Relaxed structures from a DFT study of Zn on Al's site near the interface of amorphous Al2O3 on amorphous InGaZn4O7

They can include metastable forms and reference structures, such as a clean host or a free molecule. Learned potentials proposed many of the starting structures, and made any amorphous part.

A periodic cell (Al103Ga22In22O310Zn89, net moment 1 μB), relaxed in HSE06:
546
Lattice="11 11 0 -11 11 0 0 0 25.5228" pbc="T T T"
Zn 3.613 4.411 0.046
Al 3.558 12.349 0.012
O -8.754 11.36 0.108
Al -7.329 12.4 0.065
Zn 3.441 15.385 0.117
Zn 0.581 1.328 0.242
O -2.434 7.722 0.169
Zn 0.527 12.384 0.171
O -5.421 15.007 0.155
Al -0.307 4.557 0.345
Zn 5.13 8.637 0.318
O 5.353 14.899 0.259
Al -0.337 15.644 0.345
O -2.296 18.864 0.323
Zn 2.261 6.967 0.352
Zn -0.473 7.882 0.401
Zn -5.855 8.624 0.376
Zn 2.244 17.991 0.352
Ga -4.306 11.487 0.496
In -3.39 5.793 0.595
O -3.986 9.709 0.575
Ga 6.509 11.505 0.575
Zn -0.402 18.971 0.587
O 3.198 8.848 0.729
O 6.819 9.741 0.675
In -3.374 16.925 0.694
O -7.747 8.821 0.8
O 3.007 5.616 1.434
O -4.957 7.19 1.444
O 6.026 7.192 1.4
Zn -2.363 13.306 1.421
Zn 8.581 13.276 1.383
O 2.959 16.656 1.464
O 3.952 12.794 1.673
O -6.99 12.936 1.713
O -0.593 1.559 1.845
O -0.553 12.572 1.835
O -3.245 4.002 2.026
O -0.15 4.488 2.14
O 0.881 7.608 2.071
In -3.24 8.427 2.114
In 7.737 8.503 2.136
O -4.1 12.369 2.094
O 6.821 12.411 2.138
O -3.188 14.994 2.063
O -0.132 15.515 2.119
O 0.878 18.64 2.146
In -5.232 14.23 2.265
In 5.686 14.232 2.289
Zn -6.525 6.535 2.381
Zn 4.481 6.534 2.368
Zn 1.362 5.706 2.557
O -2.264 6.604 2.563
Zn 2.382 8.9 2.578
Zn 1.35 16.735 2.615
O -2.373 17.617 2.643
Zn -8.603 8.927 2.654
Zn -0.278 10.904 2.792
Zn 10.74 10.92 2.842
O -1.46 9.37 2.937
O -9.299 10.707 3.045
O 1.683 10.674 3.047
Ga -7.928 11.991 3.036
O -1.458 20.394 2.984
Ga 3.054 11.952 3.053
Zn 0.328 2.8 3.157
Zn 0.342 13.817 3.157
O 4.894 4.892 3.311
O 4.84 15.894 3.336
Zn -0.521 7.679 3.502
In -2.058 4.82 3.62
O -7.194 7.917 3.642
O 3.805 7.924 3.608
O -4.035 9.577 3.628
Zn -0.536 18.72 3.587
O 6.96 9.607 3.68
In -2.066 15.83 3.667
O 2.184 2.469 3.784
O -6.584 11.038 3.827
Zn -4.674 11.653 3.844
O 2.186 13.457 3.781
O 4.402 11.017 3.862
Zn 6.304 11.661 3.884
O 1.956 5.469 4.437
Zn -5.69 8.937 4.446
Zn 5.276 8.963 4.448
O -5.409 13.555 4.352
O 5.503 13.558 4.386
O 1.954 16.472 4.474
In 3.446 3.881 4.613
Ga -2.352 9.999 4.585
Ga 8.646 10.031 4.624
O -0.797 3.39 4.697
O -0.779 14.412 4.69
In 3.429 14.857 4.671
O 0.918 8.37 4.841
O -0.72 11.155 4.783
O 10.285 11.177 4.82
Zn -5.235 16.73 4.847
Zn -5.257 5.726 4.853
O 0.923 19.381 4.89
O -1.042 6.296 5.043
Zn 2.609 7.32 5.06
O -1.037 17.312 5.064
Zn 2.612 18.32 5.097
Zn 1.031 10.316 5.167
O -3.428 5.009 5.259
Zn -10.003 10.318 5.272
O -3.418 16.022 5.309
O -3.321 11.411 5.355
O 7.674 11.452 5.375
O -4.643 7.369 5.571
O 6.352 7.379 5.573
In 0.388 4.831 5.734
Zn -6.734 11.478 5.713
Zn 4.26 11.486 5.743
O -2.074 8.623 5.78
In 0.385 15.835 5.759
O -2.067 19.64 5.796
Zn -1.572 1.585 5.935
Ga -2.866 6.849 5.901
Zn -1.583 12.518 5.945
Ga -2.873 17.875 5.918
O 4.639 4.64 6.08
O 4.634 15.652 6.109
O -5.92 9.745 6.196
O 5.084 9.751 6.216
O -8.577 11.236 6.222
O 2.405 11.223 6.203
In -4.545 14.225 6.181
In 6.444 14.232 6.194
In -0.249 7.935 6.572
In -0.258 18.932 6.624
O 1.805 3.592 6.677
O 1.811 14.579 6.677
O 3.249 7.726 6.834
Zn -4.369 10.803 6.906
Zn 6.634 10.811 6.924
O 3.25 18.736 6.866
Zn 1.522 1.673 7.037
O -5.622 12.459 7.017
O 5.378 12.465 7.036
Zn 1.515 12.654 7.038
O -2.808 13.451 7.145
Zn -5.663 8.139 7.24
Zn 5.324 8.132 7.232
O 8.191 13.48 7.153
O 0.566 6.164 7.417
Zn 2.775 9.586 7.446
O 0.569 17.159 7.444
O 0.749 9.45 7.491
Zn -8.213 9.596 7.457
O 0.741 20.491 7.477
O -0.292 1.484 7.609
O -0.3 12.462 7.601
O -2.276 6.893 7.728
O -2.256 17.92 7.741
Zn 4.686 5.118 7.968
Zn 4.683 16.119 7.994
Zn 2.329 6.792 8.226
O -4.745 15.044 8.189
O 6.253 15.045 8.206
Zn 2.338 17.788 8.251
O -4.239 9.639 8.442
Ga 1.972 3.843 8.528
O -5.403 6.76 8.545
O 5.604 6.758 8.538
O 6.777 9.659 8.464
Zn -1.297 13.855 8.547
Ga 1.971 14.831 8.533
Zn -1.294 2.868 8.557
Zn 0.042 10.817 8.639
Zn -6.758 12.189 8.572
Zn 4.24 12.181 8.587
Zn 0.039 21.844 8.652
Zn -3.69 5.631 8.836
Zn -4.006 13.367 8.797
Zn 6.999 13.367 8.807
Zn -3.691 16.633 8.836
Zn -0.755 5.726 8.942
O -7.153 10.308 8.938
O 3.841 10.299 8.926
O -8.431 13.132 8.902
O 2.56 13.117 8.896
Zn -0.753 16.721 8.97
O 3.122 5.124 9.118
In -2.669 8.508 9.121
In 8.337 8.521 9.148
O 3.111 16.118 9.13
O -2.213 15.468 9.339
O 0.398 4.018 9.421
O -2.21 4.473 9.353
O 0.392 15.001 9.42
O -1.5 10.122 9.688
O 9.513 10.134 9.715
O 2.384 7.73 9.855
O -5.312 12.406 9.932
O 5.689 12.403 9.939
O 2.359 18.744 9.868
Zn -5.297 10.237 10.087
Zn 5.713 10.248 10.1
O -2.44 13.04 10.076
O 8.565 13.044 10.085
O 1.18 10.958 10.246
O -0.54 7.123 10.26
O -9.815 10.971 10.254
O -0.547 18.13 10.279
O -3.458 7.098 10.411
Zn -5.466 7.279 10.404
Zn 5.531 7.283 10.397
O -3.458 18.099 10.42
In -8.145 9.613 10.7
In 2.859 9.606 10.69
Ga -2.438 11.366 10.817
Ga 8.576 11.382 10.845
Ga 1.101 7.258 11.045
In -8.841 12.692 10.976
In 2.149 12.678 10.976
Ga -2.576 3.679 11.111
Ga -2.578 14.674 11.101
Ga 1.092 18.264 11.073
Zn 3.484 5.102 11.228
Zn 3.471 16.092 11.24
O -6.235 8.841 11.251
O 4.777 8.848 11.251
Zn 0.404 4.402 11.379
Zn -0.212 9.97 11.38
O -3.83 10.391 11.373
O 7.179 10.408 11.391
Ga -5.584 13.465 11.396
Ga 5.405 13.466 11.399
O -4.391 14.892 11.358
O 6.607 14.884 11.37
Zn 0.4 15.386 11.384
Zn -0.202 20.99 11.4
O -7.283 14.178 11.514
O 3.702 14.168 11.494
Zn -2.01 6.953 11.716
Zn -2.012 17.966 11.735
O -1.402 4.936 11.845
O -7.523 11.312 11.838
O 3.481 11.304 11.828
O -1.408 15.93 11.837
O -6.052 6.132 11.94
O 4.956 6.145 11.943
O 1.713 5.768 12.04
O 1.198 8.807 12.022
O 1.698 16.757 12.043
O 1.196 19.818 12.046
O 0.73 13.641 12.148
O 0.75 2.665 12.155
O -1.207 11.418 12.158
O 9.813 11.442 12.185
O -1.603 8.646 12.64
O -1.609 19.663 12.66
Zn -4.53 5.295 12.783
Zn -4.517 16.306 12.774
O -2.53 2.634 12.893
O -2.538 13.626 12.888
Zn -6.266 7.832 12.979
Zn 4.75 7.848 12.988
Zn -3.261 9.574 13.024
Zn 7.731 9.585 13.037
Ga -0.792 1.994 13.138
O -5.362 12.626 13.138
O 5.627 12.63 13.14
Ga -0.813 12.962 13.115
Al -6.876 11.525 13.432
Al 4.12 11.522 13.426
O -3.007 6.233 13.623
O -2.995 17.246 13.631
Zn 0.019 8.57 13.661
Zn 0.015 19.593 13.685
Zn -1.339 5.289 13.792
Zn -1.341 16.269 13.784
O 3.014 7.536 13.862
O 2.996 18.509 13.856
Al 2.006 6.078 13.995
Al 1.98 17.053 14.009
Zn 1.606 2.705 14.116
O -4.668 8.311 14.114
O 6.343 8.312 14.149
Ga -3.876 13.415 14.119
Ga 7.117 13.424 14.109
Zn 1.562 13.668 14.129
Zn 4.312 14.233 14.09
Zn -6.668 14.251 14.057
O 2.77 4.452 14.199
O 0.215 6.671 14.206
O 2.732 15.417 14.205
O 0.199 17.679 14.191
O -6.775 9.972 14.35
O 3.183 12.646 14.293
O -7.788 12.66 14.312
O -4.796 15.072 14.326
O 6.185 15.062 14.34
O 0.237 1.262 14.425
O -0.45 3.739 14.368
O 4.236 9.981 14.355
O 0.179 12.224 14.417
O -0.451 14.725 14.366
O -3.781 10.608 14.623
O 7.2 10.632 14.624
O 1.237 9.597 14.81
O 1.251 20.611 14.85
Al -8.137 8.884 14.929
Al 2.86 8.911 14.937
Al -3.439 7.305 14.985
Al -3.395 18.333 14.993
Al -5.21 9.744 15.264
Al 5.788 9.758 15.298
Al 0.354 10.955 15.529
Al -10.592 11.009 15.55
O -3.224 12.861 15.775
O 7.805 12.892 15.76
O -1.902 18.852 15.846
O 1.819 6.004 15.935
O -1.976 7.81 15.874
O 9.743 10.454 15.938
O 1.755 16.959 15.938
O 4.396 5.739 15.992
Al 0.193 6.717 16.029
O -1.287 10.394 15.987
Al -2.875 11.156 15.997
Al 8.14 11.186 15.965
Al -5.095 15.768 16.043
O 4.334 16.668 15.995
Al 0.132 17.709 16.013
Al -0.208 3.793 16.081
Al 2.984 4.484 16.098
O -6.389 14.27 16.148
Al -0.25 14.774 16.085
Al 2.93 15.437 16.105
Al 5.89 15.756 16.056
O 1.527 3.267 16.208
O -4.195 6.36 16.24
O 1.485 14.23 16.228
O 4.602 14.227 16.165
O -4.056 17.356 16.298
O -0.952 16.41 16.536
O -0.884 5.423 16.57
O -7.805 8.321 16.555
O 3.188 8.406 16.584
O -5.659 11.161 16.561
O 5.315 11.152 16.592
O -4.67 8.876 16.714
O 6.389 8.897 16.732
O -3.625 15.133 16.939
O -3.594 4.155 16.971
Al -1.278 8.938 17.009
O 0.965 11.448 17.014
Al -1.213 20.015 16.958
O 0.336 8.177 17.063
O -10.028 11.495 17.07
Al -6.122 12.8 17.091
Al 4.836 12.777 17.138
O 0.348 19.162 17.074
O -1.112 2.879 17.206
O -1.133 13.812 17.19
Al 3.569 6.517 17.416
Al -2.549 16.433 17.447
Al 3.552 17.457 17.408
Al 1.656 1.997 17.454
Al -2.446 5.378 17.522
Al 1.603 12.938 17.456
Al -3.028 13.549 17.515
Al 7.985 13.549 17.505
O -3.262 10.948 17.732
O 7.735 11 17.689
Al -4.569 7.436 17.806
Al 1.921 8.645 17.822
Al 1.958 19.581 17.793
O 3.087 4.767 17.875
Al 6.44 7.495 17.851
O -7.687 12.545 17.902
O 3.04 15.707 17.89
Al -4.924 10.232 17.986
Al 6.069 10.274 18.036
O 3.265 12.544 17.952
O -4.824 13.354 18.212
O 6.164 13.352 18.235
O -5.956 6.514 18.44
O 5.078 6.527 18.441
O -3.202 6.581 18.579
O 2.464 7.212 18.632
O -3.154 17.674 18.622
O 2.457 18.145 18.63
O -1.541 9.36 18.718
O -1.392 20.513 18.665
O 1.137 2.943 18.836
O -8.569 9.904 18.812
O 2.184 10.011 18.859
O 1.057 13.865 18.857
O -2.219 12.861 19.048
O 8.841 12.897 19.033
Al -0.827 14.029 19.04
O -1.897 15.499 18.965
Al -0.75 3.083 19.056
O -1.814 4.559 19.065
O -5.036 8.803 19.086
O 5.895 8.821 19.081
Al -2.074 11.099 19.241
Al 8.822 11.15 19.224
Al -7.646 11.358 19.198
O -5.895 11.143 19.328
Al 3.284 11.333 19.259
Al 2.52 4.164 19.386
O 5.033 11.149 19.36
Al 2.419 15.04 19.354
Al 5.676 14.126 19.729
Al -5.26 14.15 19.71
Al -0.965 19.343 19.93
O 1.162 16.179 20.028
O -4.568 4.706 20.088
O 1.222 5.271 20.051
Al -5.815 5.964 20.113
Al 5.248 6.003 20.128
O -7.064 14.152 20.054
O 3.87 14.18 20.095
O -4.517 15.736 20.057
Al -2.729 16.564 20.101
O 0.773 19.3 20.091
Al -2.814 5.528 20.168
Al -1.062 8.441 20.155
O 0.683 8.361 20.169
O -0.36 11.271 20.218
Al 2.066 6.957 20.336
O 7.547 10.731 20.328
Al 2.005 17.776 20.298
Al 1.116 10.124 20.412
O -1.323 17.708 20.405
Al -9.161 9.626 20.546
O -1.785 6.952 20.593
Al -5.932 8.7 20.593
Al 5.004 8.744 20.602
O -3.277 10.831 20.555
O 3.634 5.641 20.672
O -8.539 11.325 20.741
O 3.568 16.704 20.7
O 2.365 11.447 20.772
O -0.324 3.057 20.851
Al -4.909 11.414 20.878
O -0.496 14.034 20.89
O 3.288 8.371 21.007
O -7.748 8.516 21.009
Al 6.097 11.431 20.959
O 9.896 11.375 20.99
O -5.126 13.134 21.138
O -5.194 7.204 21.232
O 5.853 7.278 21.243
O 5.781 13.139 21.173
O -1.938 19.861 21.309
Al 0.701 4.353 21.426
Al 0.545 15.338 21.414
Al -0.299 12.428 21.63
O -1.48 9.267 21.652
O -5.698 10.032 21.675
O 5.219 10.096 21.701
Al -6.809 13.718 21.838
Al -0.416 1.683 21.938
Al 8.572 10.481 21.855
Al 4.133 13.696 21.864
O -2.647 16.562 21.983
O 2.318 3.696 22.067
O -2.516 5.237 22.06
O 1.841 6.607 22.134
O 2.152 14.766 22.069
O 1.8 17.672 22.128
Al -1.881 18.234 22.066
Al -2.614 10.524 22.214
Al -2 6.96 22.339
O 0.878 10.101 22.328
O 1.149 20.842 22.312
Al 3.333 5.355 22.517
Al -8.644 11.352 22.539
O -1.791 12.156 22.513
Al 3.245 16.397 22.534
Al 2.243 11.352 22.558
O 7.167 11.424 22.681
O -7.051 12.182 22.714
Al -8.094 8.147 22.791
Al 2.929 8.057 22.756
O 3.837 12.192 22.785
O -6.228 15.143 22.806
O 0.986 12.652 22.924
O 4.593 15.139 22.854
O -0.243 15.849 22.935
O 1.069 1.564 22.978
O -0.025 4.709 22.998
O -4.185 11.395 22.972
O -1.59 2.34 23.078
Al -5.078 7.229 23.129
Al 5.896 7.326 23.112
O -3.347 7.748 23.075
O 7.71 7.776 23.126
O 4.183 6.843 23.196
O -6.857 6.919 23.178
O -0.564 7.433 23.249
O -0.541 18.563 23.205
Al -1.995 4.103 23.327
Al -0.462 9.273 23.296
Al -2.055 15.632 23.337
Al 4.848 10.514 23.398
Al -5.919 10.629 23.391
O -3.425 14.429 23.409
O 3.124 9.864 23.469
O 9.303 10.171 23.495
Al -3.107 12.701 23.545
Al -0.152 20.304 23.462
O -7.706 9.906 23.559
Al 7.859 12.713 23.638
O 7.244 14.345 23.608
Al 0.832 6.306 23.659
Al 0.792 17.382 23.654
Al 1.673 3.32 23.814
Al 1.577 14.295 23.772
O -2.112 9.93 23.871
O 5.611 8.929 23.97
Al -4.917 15.303 23.986
O 2.34 5.106 24.099
O -5.203 8.893 24.069
Al 5.861 15.249 24.103
O 2.223 16.135 24.096
O 1.9 7.849 24.216
O -4.401 16.996 24.174
O 1.884 18.933 24.242
O -4.643 5.909 24.317
Al -3.305 8.834 24.542
Zn 7.972 9.203 24.595
O -7.905 13.757 24.73
O 2.897 13.752 24.811
O 0.233 9.513 25.023
Al 2.044 9.562 24.996
O 5.016 11.475 24.984
O -1.902 4.608 25.09
Al -8.796 9.639 25.089
O -5.913 11.46 25.082
O 0.307 14.209 25.079
O -1.938 15.837 25.112
O 0.52 3.165 25.203
O 0.371 20.63 25.166
O 7.976 12.285 25.319
O -2.957 12.489 25.262
O 0.343 6.122 25.424
O 0.329 17.205 25.421
O 2.114 11.315 25.492
